Simulation summary

We ran rev-vdW-DF2 on an antiparallel bilayer of H-WTe2 on ZrS2 in AbC BaB stacking (sites labeled bottom to top, uppercase for anions and lowercase for cations, strained to the same lattice parameter) (remark: not checked against measurements; rough, as the gap is nearly or fully closed) and found that its VBM relative to the vacuum level above is -4.974 eV and its conduction band edge E_c relative to the vacuum level on the upper side is -5.136 eV.

We ran r2SCAN+rVV10 on a bilayer of GaSe-type Ga2SeTe (Se-Ga-Ga-Te from the bottom) in AbbA CbbC stacking (stacking listed bottom to top, anions in uppercase) (remark: not checked against measurements) and found that its VBM at Γ relative to the vacuum level above is -5.055 eV, its fraction of the VBM state localized on layer 1 from the bottom is 100 %, its fraction of the VBM state localized on layer 2 from the bottom is 0.00 %, its conduction band minimum at Γ relative to the top vacuum level is -3.696 eV, its CBM weight on layer 1 from the bottom is 17 % and its CBM weight on layer 2 from the bottom is 83 %.

We ran DFT-LDA on a bilayer of HfSSe (Se-Hf-S from the bottom) on HfSe2 in AbC BcA stacking (sites lettered from the bottom, anions in capitals, strained to a common lattice) (remark: not checked against measurements; rough, as the gap is nearly or fully closed) and found that its VBM relative to the vacuum level above is -5.414 eV and its conduction band edge E_c relative to the vacuum level on the upper side is -5.337 eV.

When AbBcA BaCcB-stacked bilayer In2S3 (α-In2Se3 structure) with the tetrahedral sides facing outward (-2% equibiaxial strain, bottom-up stacking notation, uppercase anions) is calculated with rev-vdW-DF2 (remark: not checked against measurements; a layer's own planes slip at some shifts, so it may keep its form only by symmetry), the VBM relative to the vacuum level above is -5.580 eV and the conduction band edge E_c relative to the vacuum level on the upper side is -4.579 eV.

We ran r2SCAN+rVV10 on a ZrSSe (Se-Zr-S from the bottom) on PtSe2 bilayer in AbC AbC stacking (sites labeled bottom to top, uppercase for anions and lowercase for cations, strained to the same lattice parameter) (remark: not checked against measurements) and found that its VBM relative to the vacuum level above (at 0.24 of the way from Γ to K) is -5.817 eV, its fraction of the VBM state localized on layer 1 from the bottom is 79 %, its fraction of the VBM state localized on layer 2 from the bottom is 21 %, its CBM energy at the M point referenced to the top-surface vacuum level is -5.194 eV, its CBM weight on layer 1 from the bottom is 1 % and its CBM weight on layer 2 from the bottom is 99 %.

We ran rev-vdW-DF2 with spin-orbit coupling on a bilayer of GaSe-type Ga2SSe (Se-Ga-Ga-S from the bottom) on GaSe in AbbA CaaC stacking (sites labeled bottom to top, uppercase for anions and lowercase for cations, strained to the same lattice parameter) (remark: not checked against measurements) and found that its VBM relative to the vacuum level above (at 0.17 of the way from Γ to K) is -5.950 eV, its fraction of the VBM state localized on layer 1 from the bottom is 49 %, its fraction of the VBM state localized on layer 2 from the bottom is 51 %, its conduction band minimum at Γ relative to the top vacuum level is -4.496 eV, its CBM weight on layer 1 from the bottom is 30 % and its CBM weight on layer 2 from the bottom is 70 %.

We ran rev-vdW-DF2 with spin-orbit coupling on a parallel bilayer of GaS in AbbA BccB stacking (under a vertical pressure of 8 GPa, sites lettered from the bottom, anions in capitals) (remark: not checked against measurements) and found that its E_VBM − E_vac(top) at 0.17 of the way from Γ to M is -5.742 eV, its fraction of the VBM state localized on layer 1 from the bottom is 50 %, its fraction of the VBM state localized on layer 2 from the bottom is 50 %, its CBM energy at the M point referenced to the top-surface vacuum level is -4.129 eV, its CBM weight on layer 1 from the bottom is 47 % and its CBM weight on layer 2 from the bottom is 53 %.

When 6-layer MoS2 stacked AbA BcB AbA CaC BcB CaC from bottom to top (stacking listed bottom to top, anions in uppercase) is calculated with HSE06 on r2SCAN+rVV10 geometries (remark: not checked against measurements), the VBM at Γ relative to the vacuum level above is -5.692 eV, the fraction of the VBM state localized on layer 1 from the bottom is 9 %, the fraction of the VBM state localized on layer 2 from the bottom is 37 %, the fraction of the VBM state localized on layer 3 from the bottom is 35 %, the fraction of the VBM state localized on layer 4 from the bottom is 15 % and the fraction of the VBM state localized on layer 5 from the bottom is 4 %.

When α-In2Se3-type monolayer Ga2Se2Te (Se-Ga-Se-Ga-Te, bottom to top) (initialized polar with the tetrahedrally coordinated metal underneath the octahedrally coordinated one, then relaxed) is calculated with HSE06 on r2SCAN+rVV10 geometries (remark: not checked against measurements; another form is lower than the polar one), the VBM at Γ relative to the vacuum level above is -5.405 eV and the conduction band minimum at Γ relative to the top vacuum level is -4.804 eV.

We ran optB86b-vdW on a parallel bilayer of Sb2Te3 in AbCaB AbCaB stacking (sites lettered from the bottom, anions in capitals) (remark: not checked against measurements) and found that its VBM relative to the vacuum level above is -4.887 eV and its conduction band edge E_c relative to the vacuum level on the upper side is -4.408 eV.

We ran optB86b-vdW on a bilayer of WSiGeN4 (N-Si-N-W-N-Ge-N from the bottom) in AbBcBbA BaAcAaB stacking (stacking listed bottom to top, anions in uppercase) (remark: not checked against measurements) and found that its VBM relative to the vacuum level above is -5.670 eV and its conduction band edge E_c relative to the vacuum level on the upper side is -4.571 eV.

We ran rev-vdW-DF2 on a bilayer of H-MoSTe (Te-Mo-S from the bottom) on MoSe2 in AbA BcB stacking (sites labeled bottom to top, uppercase for anions and lowercase for cations, strained to the same lattice parameter) (remark: not checked against measurements) and found that its VBM relative to the vacuum level above is -6.170 eV and its conduction band edge E_c relative to the vacuum level on the upper side is -5.456 eV.